{"compound": "amorphous Ga-Zn oxide (Ga:Zn = 1:1)", "system": "O atom (neighbours Ga at 1.81 Å (which has 4 O), Zn at 1.90 Å (4 O), Zn at 1.98 Å (4 O)), defect-free, quenched sample 5, 1 eV broadening, energy scale calibrated to ZnO's measured peak", "method": "LAK with a full core hole on r2SCAN geometries", "remark": "not checked against measurements; a learned potential made the glass", "peak photoabsorption cross section in the single-peaked O K-edge spectrum [Mb]": 1.10}
{"compound": "a-In-Zn-O (cation ratio In:Zn = 1:5)", "system": "O atom (neighbours Zn at 2.02 Å (which has 5 O), Zn at 2.05 Å (5 O), In at 2.20 Å (6 O), In at 2.26 Å (5 O)), quenched structure 2, no defects, broadening of 1 eV, energy axis shifted so the ZnO peak matches experiment", "method": "r2SCAN with a full core hole", "remark": "not checked against measurements; a learned potential made the glass", "σ_peak (O K-edge absorption, 1st of 2 peaks) [Mb]": 0.97, "O K-edge absorption cross section at the 2nd of 2 peaks [Mb]": 0.81}
{"compound": "amorphous In-Zn oxide (In:Zn = 2:1)", "system": "O atom (neighbours In at 2.07 Å (which has 5 O), In at 2.08 Å (6 O), In at 2.08 Å (5 O)), defect-free, quenched sample 5, 1 eV broadening, energy scale calibrated to ZnO's measured peak", "method": "r2SCAN with a full core hole", "remark": "not checked against measurements; a learned potential made the glass", "σ_peak (O K-edge absorption, 1st of 4 peaks) [Mb]": 0.97, "O K-edge absorption cross section at the 2nd of 4 peaks [Mb]": 0.71, "O K-edge NEXAFS cross section at the 3rd of 4 maxima [Mb]": 0.68, "peak absorption cross section σ_peak at the oxygen K edge (4th peak out of 4) [Mb]": 0.37}
{"compound": "amorphous In-Zn oxide (In:Zn = 5:1)", "system": "O atom (neighbours Zn at 1.99 Å (which has 4 O), In at 2.11 Å (6 O), In at 2.12 Å (5 O); 3.23 Å from the defect) at an O vacancy (charge 0; the missing O was bonded to 3 In and 1 Zn; nearest metals In at 2.0 Å, In at 2.2 Å, In at 2.5 Å, Zn at 3.3 Å and In at 3.5 Å), 1 eV broadening, energy scale calibrated to ZnO's measured peak", "method": "r2SCAN with a full core hole", "remark": "not checked against measurements; a learned potential made the glass; it may ionize in a larger cell", "σ_peak (O K-edge absorption, 1st of 4 peaks) [Mb]": 1.15, "O K-edge absorption cross section at the 2nd of 4 peaks [Mb]": 0.67, "O K-edge NEXAFS cross section at the 3rd of 4 maxima [Mb]": 0.57, "peak absorption cross section σ_peak at the oxygen K edge (4th peak out of 4) [Mb]": 0.46}